amorphous InGaZnO_x (In/Ga/Zn molar ratio 1/2/1), Ga atom (bonded to 4 O at 1.82 to 1.85 Å) (the lower in coupling of 2 such), defect-free, quenched sample 6; r2SCAN (remark: such values missed their lab check; a learned potential made the glass); ⁷¹Ga quadrupole coupling constant (C_Q) 11.0 MHz; EFG asymmetry parameter η 0.45
O-site F in amorphous Ga-Zn mixed oxide ([Ga]:[Zn] = 5:1), charge -1, as a fluoride ion, with two electrons trapped near it, with F bonded to Zn at 1.96 Å, Ga at 2.08 Å; r2SCAN (remark: a learned potential made the glass; the ion has left its site, so it's more like an interstitial near a neutral vacancy); maximum harmonic wavenumber ν̃_max of the defect atoms, host held fixed 414 cm⁻¹; Bader charge of that F -0.81 e